Relaxed structures from a DFT study of Cu substituting for Ir at the metastable form of the coincidence interface of IrAl(110) with O-terminated α-quartz SiO2(0001)

They can include metastable forms and reference structures, such as a clean host or a free molecule. Learned potentials proposed many of the starting structures, and made any amorphous part.

A periodic cell (Al63CuIr62O72Si30), relaxed in r2SCAN with the first 38 atoms held:
228
Lattice="0 8.4671 0 -14.9678 0 0 -0.5957 -0.9874 24.3808" pbc="T T T"
Al -13.239 5.797 0.033
Ir -11.657 3.868 0.146
Al -4.309 5.951 0.081
Ir -5.744 3.912 0.221
Ir -14.895 3.961 0.208
Ir -8.651 4.042 0.193
Ir -2.749 4.044 0.239
Ir -8.664 8.09 0.151
Ir -14.698 8.233 0.214
Ir -11.919 8.235 0.2
Ir -2.847 8.153 0.22
Ir -5.692 8.268 0.215
Si -12.256 1.557 21.5
Si -9.775 5.786 21.554
Si -14.774 5.717 21.72
Si -7.332 1.705 21.752
Si -2.222 1.683 21.795
Si -4.748 5.97 21.777
O -13.635 0.93 21.986
O -1.036 4.882 22.315
O -11.019 5.281 22.415
O -5.954 1.797 22.627
O -8.52 5.962 22.594
O -3.39 6.124 22.657
O -8.517 1.455 22.835
O -11.308 1.643 22.833
O -3.344 1.231 22.923
O -0.981 1.627 22.895
O -5.862 5.511 22.922
O -13.757 5.891 22.994
Al -14.227 0.885 23.607
Al -2.142 5.131 23.638
Al -4.931 0.855 23.801
Al -7.631 5.021 23.814
Al -10.921 5.033 24.148
Al -10.831 0.613 24.221
Al -1.972 0.691 24.34
Al -7.91 0.736 24.374
Al -13.242 3.761 2.091
Al -10.243 3.788 2.134
Al -10.271 8.013 2.075
Al -1.272 8.018 2.148
Ir -14.774 1.71 2.201
Ir -11.747 1.671 2.181
Ir -8.779 1.66 2.151
Ir -5.778 1.686 2.216
Ir -2.788 1.676 2.195
Al -7.264 3.799 2.175
Al -4.27 3.779 2.196
Al -1.302 3.812 2.23
Ir -14.749 5.905 2.188
Ir -11.767 5.899 2.158
Ir -8.783 5.915 2.181
Ir -5.784 5.913 2.199
Ir -2.771 5.935 2.242
Al -13.281 8.039 2.213
Al -7.261 8.007 2.168
Al -4.279 8.039 2.226
Al -13.261 1.685 4.245
Al -10.288 1.674 4.227
Al -7.273 1.678 4.246
Al -13.275 5.909 4.24
Al -10.266 5.911 4.23
Al -7.289 5.914 4.248
Al -4.277 1.683 4.279
Al -1.291 1.687 4.259
Ir -14.748 3.791 4.308
Ir -11.771 3.796 4.276
Ir -8.778 3.777 4.274
Ir -5.777 3.798 4.306
Ir -2.79 3.8 4.319
Al -4.28 5.921 4.265
Al -1.271 5.922 4.282
Ir -14.768 8.039 4.307
Ir -11.768 8.011 4.275
Ir -8.782 8.031 4.274
Ir -5.783 8.023 4.309
Ir -2.772 8.032 4.326
Ir -11.776 1.657 6.349
Ir -8.785 1.675 6.34
Ir -8.776 5.89 6.345
Ir -14.76 1.671 6.392
Ir -5.778 1.674 6.377
Ir -2.78 1.687 6.39
Al -13.262 3.793 6.429
Al -10.292 3.783 6.402
Al -7.269 3.787 6.394
Al -4.29 3.793 6.441
Al -1.272 3.794 6.419
Ir -14.758 5.913 6.389
Ir -11.774 5.907 6.357
Ir -5.775 5.907 6.377
Ir -2.781 5.905 6.39
Al -13.278 8.019 6.432
Al -10.283 8.019 6.376
Al -7.283 8.027 6.409
Al -4.26 8.035 6.427
Al -1.293 8.036 6.467
Al -10.266 5.894 8.43
Ir -8.807 8.036 8.42
Al -13.256 1.673 8.506
Al -10.307 1.653 8.454
Al -7.291 1.663 8.477
Al -4.271 1.679 8.538
Ir -11.758 3.734 8.48
Ir -14.777 3.802 8.485
Ir -8.75 3.768 8.474
Ir -5.824 3.803 8.517
Ir -2.775 3.796 8.484
Al -7.298 5.928 8.479
Al -4.265 5.93 8.507
Al -1.292 5.933 8.548
Ir -14.754 8.018 8.522
Ir -11.782 8.008 8.482
Ir -5.771 8.041 8.457
Ir -2.804 8.05 8.5
Al -1.31 1.669 8.568
Al -13.302 5.881 8.559
Ir -14.712 1.629 10.51
Ir -8.906 1.571 10.497
Ir -5.776 1.672 10.515
Cu -11.741 1.799 10.516
Ir -11.713 5.746 10.469
Ir -5.82 5.961 10.479
Ir -8.799 6.053 10.49
Al -7.289 -0.377 10.621
Ir -2.789 6.048 10.578
Ir -2.874 1.615 10.676
Al -10.051 3.84 10.701
Al -4.235 3.896 10.667
Ir -14.822 6.024 10.653
Ir -13.172 -0.383 10.794
Ir -7.322 3.78 10.867
Ir -1.254 3.808 10.899
Al -13.548 3.828 11.144
Al -10.53 7.916 11.165
Al -1.266 -0.351 11.344
Al -4.416 7.868 11.314
Al -7.25 5.787 12.511
Al -4.551 1.638 12.628
Al -12.914 6.042 12.567
Al -9.487 1.428 12.754
Al -1.926 5.258 12.807
Al -1.132 2.248 12.86
O -10.396 -0.074 13.046
O -13.153 4.229 12.969
O -4.821 -0.09 13.141
O -1.121 0.317 13.115
O -7.522 4.163 13.151
O -2.27 3.746 13.759
O -6.933 6.879 13.794
O -14.818 2.481 14.024
O -2.014 6.512 14.005
O -12.22 6.697 13.994
O -9.334 2.439 14.093
O -4.537 2.528 14.075
Si -5.883 -0.53 14.351
Si -13.782 3.624 14.397
Si -11.202 7.849 14.407
Si -1.354 -0.584 14.496
Si -8.374 3.679 14.45
Si -3.524 3.521 14.798
O -6.697 0.775 14.868
O -11.977 0.64 15.032
O -14.515 4.922 15.039
O -9.261 4.922 14.971
O -4.297 4.888 15.153
O -2.263 0.427 15.38
O -12.63 3.116 15.426
O -10.049 7.37 15.435
O -15.042 7.464 15.429
O -7.334 3.234 15.607
O -5.017 7.376 15.589
Si -6.922 1.767 16.138
O -2.856 2.909 16.132
Si -9.521 6.01 16.133
Si -12.102 1.772 16.174
Si -14.593 6.078 16.167
Si -4.541 6.009 16.29
Si -2.232 1.495 16.593
O -10.658 1.999 16.864
O -13.159 6.284 16.868
O -8.147 6.29 16.936
O -5.552 1.918 16.972
O -8.111 1.198 17.076
O -0.739 1.746 17.11
O -10.647 5.463 17.148
O -3.174 6.291 17.077
O -13.139 1.281 17.32
O -0.68 5.594 17.308
O -5.65 5.529 17.358
O -3.183 0.963 17.782
Si -9.515 1.409 17.849
Si -12.048 5.722 17.902
Si -7.105 5.707 18.022
Si -14.513 1.444 18.147
Si -2.064 5.777 18.118
Si -4.657 1.449 18.224
O -9.938 -0.028 18.457
O -12.497 4.309 18.536
O -7.565 4.263 18.567
O -5.368 0.186 18.899
O -2.554 4.413 18.851
O -14.869 0.101 18.976
O -9.337 2.435 19.086
O -11.879 6.809 19.08
O -14.412 2.666 19.196
O -4.519 2.668 19.274
O -7.044 6.704 19.303
O -1.911 6.89 19.267
Si -10.852 -0.569 19.681
Si -8.486 3.633 19.733
Si -13.352 3.74 19.781
Si -3.547 3.762 19.944
Si -6.251 -0.556 20.003
Si -0.959 -0.525 20.022
O -11.637 0.676 20.307
O -9.451 4.747 20.353
O -14.147 4.965 20.449
O -4.511 4.868 20.632
O -7.267 0.467 20.711
O -1.941 0.602 20.656
O -12.417 3.048 20.889
O -7.539 3.073 20.927
O -9.977 7.229 20.851
O -2.661 3.051 21.104
O -5.223 7.357 21.133
O -15.186 7.197 21.233

A periodic cell (Al63CuIr62O72Si30), relaxed in r2SCAN with the first 38 atoms held:
228
Lattice="0 8.4671 0 -14.9678 0 0 -0.5957 -0.9874 24.3808" pbc="T T T"
Al -13.239 5.797 0.033
Ir -11.657 3.868 0.146
Al -4.309 5.951 0.081
Ir -5.744 3.912 0.221
Ir -14.895 3.961 0.208
Ir -8.651 4.042 0.193
Ir -2.749 4.044 0.239
Ir -8.664 8.09 0.151
Ir -14.698 8.233 0.214
Ir -11.919 8.235 0.2
Ir -2.847 8.153 0.22
Ir -5.692 8.268 0.215
Si -12.256 1.557 21.5
Si -9.775 5.786 21.554
Si -14.774 5.717 21.72
Si -7.332 1.705 21.752
Si -2.222 1.683 21.795
Si -4.748 5.97 21.777
O -13.635 0.93 21.986
O -1.036 4.882 22.315
O -11.019 5.281 22.415
O -5.954 1.797 22.627
O -8.52 5.962 22.594
O -3.39 6.124 22.657
O -8.517 1.455 22.835
O -11.308 1.643 22.833
O -3.344 1.231 22.923
O -0.981 1.627 22.895
O -5.862 5.511 22.922
O -13.757 5.891 22.994
Al -14.227 0.885 23.607
Al -2.142 5.131 23.638
Al -4.931 0.855 23.801
Al -7.631 5.021 23.814
Al -10.921 5.033 24.148
Al -10.831 0.613 24.221
Al -1.972 0.691 24.34
Al -7.91 0.736 24.374
Al -13.242 3.759 2.091
Al -10.242 3.787 2.133
Al -10.27 8.011 2.076
Ir -14.773 1.708 2.204
Ir -11.747 1.667 2.183
Ir -8.778 1.659 2.153
Ir -5.778 1.685 2.217
Ir -2.787 1.676 2.196
Al -7.263 3.798 2.175
Al -4.269 3.778 2.197
Al -1.302 3.81 2.23
Ir -14.749 5.904 2.19
Ir -11.768 5.899 2.157
Ir -8.782 5.914 2.181
Ir -5.783 5.912 2.199
Ir -2.77 5.934 2.244
Al -13.281 8.038 2.216
Al -7.261 8.007 2.169
Al -4.278 8.039 2.227
Al -1.272 8.017 2.15
Al -13.258 1.684 4.248
Al -10.285 1.673 4.23
Al -13.276 5.91 4.239
Al -10.267 5.912 4.229
Al -7.287 5.915 4.246
Al -7.275 1.676 4.251
Al -4.275 1.681 4.28
Al -1.294 1.685 4.26
Ir -14.75 3.789 4.311
Ir -11.769 3.795 4.27
Ir -8.776 3.776 4.272
Ir -5.776 3.796 4.305
Ir -2.788 3.799 4.323
Al -4.279 5.921 4.266
Al -1.27 5.922 4.285
Ir -14.767 8.039 4.313
Ir -11.768 8.009 4.281
Ir -8.783 8.031 4.277
Ir -5.781 8.023 4.311
Ir -2.771 8.031 4.33
Ir -8.776 5.892 6.337
Ir -14.763 1.667 6.393
Ir -11.772 1.664 6.354
Ir -8.789 1.675 6.354
Ir -5.775 1.671 6.376
Ir -2.78 1.684 6.396
Al -13.264 3.794 6.419
Al -10.284 3.781 6.394
Al -7.271 3.786 6.392
Al -4.29 3.792 6.441
Al -1.269 3.795 6.431
Ir -14.757 5.916 6.391
Ir -11.778 5.899 6.353
Ir -5.774 5.906 6.374
Ir -2.779 5.908 6.393
Al -13.273 8.02 6.442
Al -10.288 8.023 6.389
Al -7.283 8.027 6.411
Al -4.257 8.033 6.435
Al -1.294 8.031 6.481
Al -10.262 5.911 8.417
Ir -8.803 8.03 8.425
Al -13.238 1.694 8.483
Al -10.311 1.666 8.518
Al -7.29 1.666 8.464
Ir -14.764 3.822 8.499
Ir -11.747 3.785 8.454
Ir -8.745 3.797 8.471
Ir -5.824 3.806 8.507
Ir -2.785 3.799 8.483
Al -7.29 5.934 8.474
Al -4.261 5.93 8.51
Al -1.288 5.924 8.546
Ir -11.771 8.016 8.477
Ir -5.77 8.037 8.459
Ir -2.799 8.045 8.526
Al -4.273 1.679 8.55
Al -1.317 1.676 8.564
Al -13.29 5.906 8.556
Ir -14.742 8.011 8.553
Ir -14.706 1.638 10.475
Ir -8.833 1.564 10.5
Ir -5.801 1.653 10.515
Ir -11.704 5.799 10.46
Ir -8.796 6.024 10.48
Ir -5.816 5.958 10.478
Al -7.285 -0.402 10.643
Ir -11.778 1.705 10.595
Ir -2.756 6.004 10.585
Ir -2.869 1.641 10.692
Al -10.16 3.801 10.652
Al -4.282 3.873 10.656
Cu -14.885 5.972 10.65
Ir -7.359 3.755 10.879
Ir -1.206 3.801 10.87
Ir -13.285 7.944 10.89
Al -13.304 3.716 11.172
Al -10.469 7.901 11.195
Al -1.238 -0.322 11.316
Al -4.371 7.861 11.293
Al -7.227 5.751 12.512
Al -10.126 1.647 12.597
Al -4.571 1.62 12.628
Al -12.773 6.062 12.614
Al -1.969 5.21 12.811
Al -1.126 2.235 12.852
O -10.378 -0.085 13.048
O -13.203 4.306 12.979
O -4.811 -0.114 13.127
O -1.101 0.294 13.107
O -7.578 4.116 13.095
O -2.302 3.697 13.743
O -6.872 6.792 13.818
O -9.601 2.571 13.927
O -14.813 2.487 14.013
O -1.971 6.474 13.997
O -4.579 2.508 14.078
O -12.103 6.643 14.076
Si -5.857 -0.571 14.348
Si -13.796 3.64 14.402
Si -8.507 3.656 14.361
Si -11.128 7.852 14.434
Si -1.334 7.859 14.486
Si -3.551 3.487 14.795
O -6.693 0.711 14.868
O -9.258 4.972 14.929
O -11.945 0.645 15.012
O -14.534 4.904 15.089
O -4.302 4.867 15.147
O -2.256 0.402 15.361
O -12.619 3.117 15.395
O -15.028 7.457 15.437
O -7.497 3.129 15.51
O -9.979 7.422 15.485
O -4.971 7.364 15.587
Si -6.974 1.725 16.1
O -2.869 2.883 16.121
Si -9.486 6.023 16.131
Si -12.101 1.775 16.154
Si -14.576 6.081 16.193
Si -4.516 5.992 16.288
Si -2.257 1.462 16.582
O -10.666 1.999 16.866
O -5.616 1.962 16.949
O -13.129 6.289 16.865
O -8.105 6.267 16.929
O -8.128 1.148 17.074
O -0.778 1.718 17.134
O -10.617 5.473 17.146
O -3.131 6.257 17.051
O -13.162 1.283 17.279
O -5.614 5.525 17.375
O -0.638 5.613 17.36
O -3.249 0.933 17.735
Si -9.523 1.399 17.847
Si -12.022 5.72 17.898
Si -7.077 5.696 18.028
Si -14.518 1.441 18.137
Si -2.045 5.781 18.131
Si -4.705 1.471 18.186
O -9.948 -0.032 18.464
O -12.48 4.308 18.531
O -7.545 4.253 18.568
O -5.419 0.223 18.888
O -2.534 4.422 18.871
O -14.848 0.1 18.984
O -9.331 2.435 19.075
O -11.872 6.795 19.091
O -14.403 2.672 19.175
O -4.515 2.688 19.233
O -7.034 6.693 19.309
O -1.924 6.915 19.263
Si -10.855 -0.574 19.689
Si -8.481 3.631 19.727
Si -13.346 3.743 19.773
Si -3.55 3.764 19.938
Si -6.256 -0.554 20.004
Si -0.952 -0.52 20.021
O -11.641 0.672 20.308
O -9.443 4.748 20.351
O -14.145 4.963 20.449
O -4.516 4.864 20.634
O -7.276 0.452 20.731
O -1.929 0.613 20.651
O -12.418 3.046 20.884
O -7.537 3.068 20.922
O -9.976 7.232 20.86
O -2.678 3.045 21.105
O -5.21 7.358 21.12
O -15.189 7.195 21.233

A periodic cell (Al63CuIr62O72Si30), relaxed in r2SCAN with the first 38 atoms held:
228
Lattice="0 8.4671 0 -14.9678 0 0 -0.5957 -0.9874 24.3808" pbc="T T T"
Al -13.239 5.797 0.033
Ir -11.657 3.868 0.146
Al -4.309 5.951 0.081
Ir -5.744 3.912 0.221
Ir -14.895 3.961 0.208
Ir -8.651 4.042 0.193
Ir -2.749 4.044 0.239
Ir -8.664 8.09 0.151
Ir -14.698 8.233 0.214
Ir -11.919 8.235 0.2
Ir -2.847 8.153 0.22
Ir -5.692 8.268 0.215
Si -12.256 1.557 21.5
Si -9.775 5.786 21.554
Si -14.774 5.717 21.72
Si -7.332 1.705 21.752
Si -2.222 1.683 21.795
Si -4.748 5.97 21.777
O -13.635 0.93 21.986
O -1.036 4.882 22.315
O -11.019 5.281 22.415
O -5.954 1.797 22.627
O -8.52 5.962 22.594
O -3.39 6.124 22.657
O -8.517 1.455 22.835
O -11.308 1.643 22.833
O -3.344 1.231 22.923
O -0.981 1.627 22.895
O -5.862 5.511 22.922
O -13.757 5.891 22.994
Al -14.227 0.885 23.607
Al -2.142 5.131 23.638
Al -4.931 0.855 23.801
Al -7.631 5.021 23.814
Al -10.921 5.033 24.148
Al -10.831 0.613 24.221
Al -1.972 0.691 24.34
Al -7.91 0.736 24.374
Al -13.243 3.765 2.093
Al -10.244 3.793 2.135
Al -10.27 8.017 2.076
Al -1.274 8.021 2.15
Ir -14.774 1.713 2.204
Ir -11.748 1.672 2.187
Ir -8.78 1.664 2.154
Ir -5.781 1.689 2.218
Ir -2.787 1.679 2.197
Al -7.265 3.804 2.176
Al -4.27 3.782 2.197
Al -1.303 3.815 2.232
Ir -14.75 5.908 2.19
Ir -11.769 5.903 2.157
Ir -8.785 5.92 2.182
Ir -5.785 5.916 2.199
Ir -2.771 5.938 2.244
Al -13.282 8.045 2.215
Al -7.262 8.012 2.169
Al -4.28 8.043 2.227
Al -10.287 1.685 4.234
Al -13.276 5.917 4.242
Al -10.27 5.921 4.233
Al -7.29 5.923 4.247
Al -13.262 1.695 4.253
Al -7.278 1.686 4.252
Al -4.276 1.688 4.28
Al -1.293 1.692 4.264
Ir -14.749 3.796 4.311
Ir -11.772 3.806 4.279
Ir -8.78 3.786 4.274
Ir -5.778 3.802 4.306
Ir -2.79 3.804 4.322
Al -4.282 5.926 4.266
Al -1.272 5.927 4.287
Ir -14.768 8.046 4.31
Ir -11.77 8.019 4.281
Ir -8.785 8.041 4.277
Ir -5.784 8.03 4.311
Ir -2.773 8.036 4.329
Ir -8.78 5.906 6.338
Ir -14.76 1.682 6.401
Ir -11.771 1.682 6.365
Ir -8.792 1.693 6.357
Ir -5.777 1.68 6.377
Ir -2.782 1.69 6.397
Al -13.263 3.809 6.432
Al -10.295 3.803 6.408
Al -7.27 3.799 6.39
Al -4.292 3.8 6.442
Al -1.272 3.802 6.425
Ir -14.756 5.922 6.391
Ir -11.78 5.921 6.361
Ir -5.779 5.915 6.376
Ir -2.783 5.91 6.391
Al -13.282 8.035 6.432
Al -10.281 8.04 6.38
Al -7.289 8.039 6.414
Al -4.262 8.038 6.431
Al -1.295 8.041 6.472
Al -10.268 5.949 8.438
Ir -8.817 8.047 8.429
Al -13.248 1.728 8.508
Al -10.317 1.706 8.525
Al -7.294 1.679 8.46
Al -4.278 1.685 8.543
Ir -14.773 3.835 8.492
Ir -8.749 3.824 8.464
Ir -5.829 3.81 8.515
Ir -2.778 3.804 8.487
Ir -11.762 3.874 8.499
Al -4.273 5.934 8.513
Al -1.293 5.948 8.543
Al -7.297 5.951 8.479
Ir -14.752 8.029 8.524
Ir -11.786 8.036 8.467
Ir -5.777 8.043 8.461
Ir -2.809 8.045 8.508
Al -1.309 1.682 8.573
Al -13.304 5.931 8.601
Ir -14.716 1.579 10.503
Ir -8.825 1.567 10.496
Ir -5.802 1.656 10.514
Cu -11.63 5.777 10.464
Ir -5.829 5.948 10.484
Ir -8.819 6.044 10.491
Ir -11.759 1.812 10.61
Ir -2.778 5.996 10.575
Al -7.282 -0.399 10.65
Ir -2.899 1.57 10.673
Al -10.068 3.814 10.656
Al -4.257 3.868 10.665
Ir -14.837 5.963 10.675
Ir -13.118 7.949 10.798
Ir -1.254 3.714 10.885
Ir -7.338 3.755 10.89
Al -13.495 3.688 11.195
Al -10.495 7.924 11.165
Al -1.258 -0.376 11.344
Al -4.395 7.838 11.304
Al -7.3 5.761 12.52
Al -10.068 1.641 12.6
Al -4.581 1.605 12.623
Al -13.055 6.117 12.569
Al -1.893 5.223 12.789
Al -1.087 2.212 12.869
O -10.397 -0.08 13.027
O -13.111 4.288 12.95
O -4.825 -0.125 13.127
O -1.109 0.302 13.126
O -7.56 4.107 13.109
O -2.235 3.713 13.754
O -6.896 6.796 13.82
O -14.744 2.49 13.991
O -9.558 2.532 13.954
O -1.983 6.48 13.991
O -12.214 6.69 13.955
O -4.52 2.509 14.059
Si -5.869 -0.579 14.349
Si -13.726 3.644 14.379
Si -8.482 3.639 14.375
Si -11.194 7.841 14.38
Si -1.346 7.855 14.498
Si -3.503 3.497 14.782
O -6.684 0.718 14.868
O -9.26 4.944 14.927
O -11.973 0.641 15
O -14.485 4.92 15.031
O -4.277 4.863 15.142
O -2.26 0.39 15.385
O -12.577 3.129 15.404
O -10.066 7.364 15.437
O -15.026 7.45 15.427
O -7.47 3.133 15.532
O -4.976 7.355 15.581
Si -6.954 1.722 16.11
O -2.845 2.885 16.118
Si -9.513 6.006 16.114
Si -12.084 1.768 16.15
Si -14.568 6.069 16.168
Si -4.52 5.983 16.28
Si -2.242 1.466 16.591
O -10.641 1.975 16.848
O -5.59 1.951 16.948
O -13.129 6.28 16.856
O -8.133 6.282 16.911
O -8.105 1.14 17.086
O -0.753 1.715 17.12
O -10.622 5.448 17.148
O -3.149 6.258 17.065
O -13.14 1.294 17.288
O -5.639 5.516 17.345
O -0.65 5.583 17.312
O -3.222 0.951 17.761
Si -9.508 1.39 17.847
Si -12.025 5.713 17.896
Si -7.097 5.705 18.006
Si -14.503 1.442 18.137
Si -2.039 5.771 18.116
Si -4.688 1.472 18.197
O -9.941 -0.037 18.465
O -12.487 4.306 18.533
O -7.563 4.266 18.559
O -5.399 0.222 18.894
O -2.526 4.417 18.866
O -14.837 0.102 18.984
O -9.33 2.434 19.07
O -11.872 6.797 19.081
O -14.405 2.67 19.179
O -4.518 2.695 19.239
O -1.892 6.906 19.246
O -7.038 6.707 19.283
Si -10.856 -0.574 19.686
Si -8.484 3.632 19.723
Si -13.348 3.742 19.776
Si -3.543 3.767 19.938
Si -6.257 -0.552 19.997
Si -0.943 -0.519 20.018
O -11.642 0.671 20.307
O -9.447 4.746 20.353
O -14.146 4.963 20.449
O -4.507 4.869 20.631
O -7.275 0.455 20.725
O -1.927 0.608 20.651
O -12.417 3.047 20.886
O -7.537 3.067 20.917
O -9.979 7.23 20.858
O -2.673 3.045 21.103
O -5.22 7.353 21.119
O -15.185 7.196 21.233

A slab (Al63CuIr62O72Si30), relaxed in r2SCAN with the first 38 atoms held:
228
Lattice="0 8.4671 0 -14.9678 0 0 0 0 36.99" pbc="T T F"
Si -12.256 1.557 15.006
Si -9.775 5.786 15.06
Si -14.774 5.717 15.226
Si -7.332 1.705 15.258
Si -2.222 1.683 15.301
Si -4.748 5.97 15.283
O -13.635 0.93 15.491
O -1.036 4.882 15.821
O -11.019 5.281 15.92
O -5.954 1.797 16.132
O -8.52 5.962 16.1
O -3.39 6.124 16.163
O -8.517 1.455 16.341
O -11.308 1.643 16.339
O -3.344 1.231 16.429
O -0.981 1.627 16.401
O -5.862 5.511 16.428
O -13.757 5.891 16.5
Al -14.227 0.885 17.113
Al -2.142 5.131 17.144
Al -4.931 0.855 17.307
Al -7.631 5.021 17.32
Al -10.831 0.613 17.726
Al -10.921 5.033 17.654
Al -1.972 0.691 17.846
Al -7.91 0.736 17.88
Al -13.835 4.81 17.919
Ir -12.252 2.88 18.032
Al -4.904 4.964 17.968
Ir -9.26 7.102 18.038
Ir -6.34 2.924 18.108
Ir -0.523 2.973 18.095
Ir -9.247 3.054 18.079
Ir -3.344 3.057 18.126
Ir -12.515 7.248 18.087
Ir -3.443 7.165 18.106
Ir -0.326 7.245 18.101
Ir -6.288 7.28 18.102
O -8.827 2.954 6.512
O -11.391 7.23 6.541
O -6.11 7.231 6.509
O -13.98 2.899 6.643
O -3.606 3.051 6.63
O -1.382 7.301 6.62
O -4.65 2.232 7.549
O -7.118 6.484 7.527
O -12.221 6.397 7.648
O -2.302 6.435 7.624
O -9.705 2.221 7.652
O -14.852 2.118 7.753
Si -8.732 3.466 8.043
Si -11.307 7.666 8.096
Si -6.172 7.698 8.055
Si -13.902 3.367 8.19
Si -3.759 3.429 8.194
Si -1.388 7.653 8.198
O -6.813 0.616 8.502
O -9.35 4.852 8.516
O -12.011 0.516 8.646
O -14.562 4.726 8.694
O -4.462 4.772 8.685
O -2.09 0.493 8.777
O -7.461 3.131 8.98
O -10 7.361 8.995
O -12.628 3.037 9.12
O -5.007 7.328 9.109
O -0.154 7.272 9.162
O -2.629 3.033 9.277
Si -6.967 1.739 9.643
Si -9.471 5.981 9.657
Si -12.075 1.662 9.776
Si -14.565 5.895 9.803
Si -4.513 5.945 9.784
Si -2.117 1.633 9.911
O -10.609 1.934 10.396
O -5.562 2.005 10.406
O -13.08 6.166 10.369
O -8.038 6.239 10.369
O -3.056 6.183 10.444
O -0.656 1.864 10.552
O -8.059 1.228 10.715
O -10.541 5.471 10.756
O -13.1 1.18 10.938
O -0.588 5.447 11.014
O -5.552 5.531 10.955
O -3.151 1.176 11.078
Si -9.49 1.392 11.432
Si -11.98 5.676 11.454
Si -7.047 5.704 11.534
Si -4.634 1.497 11.632
Si -2.057 5.717 11.629
Si -14.52 1.444 11.66
O -9.909 8.416 12.014
O -12.439 4.268 12.085
O -7.543 4.273 12.09
O -5.275 0.184 12.312
O -2.619 4.381 12.344
O -0.018 0.106 12.433
O -9.355 2.452 12.643
O -11.881 6.796 12.611
O -14.398 2.648 12.728
O -2.001 6.882 12.743
O -4.547 2.644 12.77
O -7.028 6.759 12.765
Si -10.86 7.89 13.215
Si -13.342 3.729 13.31
Si -8.478 3.65 13.255
Si -6.183 7.949 13.446
Si -3.588 3.737 13.457
Si -1.029 7.92 13.506
O -11.646 0.683 13.803
O -9.445 4.783 13.838
O -14.136 4.961 13.962
O -7.19 0.518 14.16
O -1.986 0.582 14.168
O -4.54 4.839 14.158
O -12.412 3.055 14.428
O -9.991 7.245 14.399
O -7.552 3.095 14.464
O -2.67 3.043 14.602
O -5.191 7.351 14.591
O -0.246 7.177 14.693
Ir -9.375 0.673 20.045
Al -13.834 2.771 19.977
Al -10.837 2.799 20.021
Ir -12.359 4.909 20.048
Al -10.863 7.024 19.959
Al -1.871 7.027 20.028
Ir -12.337 0.68 20.077
Ir -6.378 0.696 20.108
Ir -3.385 0.689 20.083
Ir -0.398 0.719 20.091
Al -7.86 2.81 20.062
Al -4.869 2.787 20.082
Al -1.897 2.82 20.116
Ir -9.377 4.926 20.073
Ir -6.382 4.924 20.09
Ir -3.369 4.943 20.132
Ir -0.375 4.916 20.075
Al -13.869 7.049 20.098
Al -7.862 7.018 20.053
Al -4.876 7.051 20.108
Al -13.84 0.699 22.134
Al -10.876 0.687 22.132
Al -7.878 0.689 22.138
Al -1.888 0.697 22.139
Al -13.861 4.917 22.121
Al -10.852 4.923 22.121
Al -7.891 4.926 22.139
Al -4.882 4.928 22.147
Al -4.875 0.693 22.163
Ir -12.355 2.809 22.17
Ir -9.371 2.788 22.175
Ir -6.375 2.806 22.204
Ir -3.388 2.807 22.212
Ir -0.373 2.799 22.195
Al -1.864 4.928 22.161
Ir -12.352 7.02 22.175
Ir -9.379 7.046 22.174
Ir -6.384 7.034 22.197
Ir -3.37 7.04 22.21
Ir -0.389 7.05 22.186
Ir -12.357 0.687 24.272
Ir -9.373 0.682 24.275
Ir -6.382 0.68 24.272
Ir -3.377 0.683 24.287
Ir -0.376 0.687 24.272
Al -13.851 2.802 24.303
Al -10.86 2.797 24.297
Al -7.875 2.802 24.28
Al -4.876 2.801 24.335
Al -1.879 2.802 24.296
Ir -12.355 4.909 24.26
Ir -9.372 4.918 24.259
Ir -6.381 4.921 24.272
Ir -3.381 4.917 24.276
Ir -0.373 4.918 24.267
Al -13.851 7.038 24.274
Al -10.866 7.042 24.293
Al -7.888 7.041 24.291
Al -4.882 7.04 24.29
Al -1.869 7.04 24.311
Al -13.863 0.675 26.414
Al -10.855 0.692 26.448
Al -7.863 0.684 26.421
Al -4.922 0.703 26.403
Al -1.847 0.682 26.394
Ir -12.355 2.791 26.379
Ir -9.336 2.797 26.372
Ir -6.406 2.806 26.383
Ir -3.352 2.797 26.414
Ir -0.395 2.825 26.388
Al -13.818 4.929 26.404
Al -10.866 4.918 26.382
Al -7.882 4.936 26.388
Al -4.878 4.916 26.381
Al -1.896 4.934 26.38
Ir -12.36 7.044 26.352
Ir -6.376 7.049 26.368
Ir -0.362 7.019 26.358
Ir -9.38 7.052 26.371
Ir -3.399 7.053 26.361
Ir -3.411 0.645 28.415
Ir -9.352 4.999 28.411
Ir -6.4 4.976 28.405
Ir -3.363 4.99 28.427
Ir -0.369 4.995 28.434
Ir -9.351 0.603 28.512
Ir -6.335 0.644 28.537
Ir -0.409 0.604 28.459
Ir -12.362 0.754 28.493
Ir -12.361 4.86 28.468
Al -1.876 7.047 28.53
Al -13.956 2.759 28.587
Al -10.753 2.859 28.564
Al -4.911 2.882 28.557
Al -10.945 6.974 28.55
Al -4.893 6.978 28.575
Al -7.857 7.061 28.632
Cu -13.783 7.096 28.699
Ir -7.891 2.767 28.836
Ir -1.85 2.794 28.837
Al -13.804 5.258 30.35
Al -10.877 0.646 30.367
Al -1.967 0.985 30.416
Al -7.875 4.568 30.361
Al -1.906 4.61 30.38
Al -4.83 0.656 30.491
